free-standing single layer of 1T-SnS$_2$ with one S atom missing by DFT-HSE06 (remark: such values missed their lab check) => charge-state transition level (0/-) referenced to the VBM 2.64 eV, charge-state transition level (0/-) under the CBM -0.11 eV, ε(0/-1) vs. vacuum -4.81 eV, charge-state transition level (-/2-) referenced to the VBM 2.99 eV, charge-state transition level (-/2-) under the CBM -0.47 eV, ε(-1/-2) vs. vacuum -4.45 eV
Si, $\mathrm{Pt_{Si}}$, overall spin moment 0 μB when the defect charge is 0, 1 μB when it is -1 by DFT-HSE06 (remark: the spin is unsure) => charge-state transition level (0/-) referenced to the VBM 0.89 eV, charge-state transition level (0/-) under the CBM 0.25 eV; vs experiment: Si (Fd-3m): defect level above the valence band 0.42 eV (for Pt, acceptor); Si (diamond, Fd-3m): defect level below the conduction band 0.25 eV (for Pt, acceptor)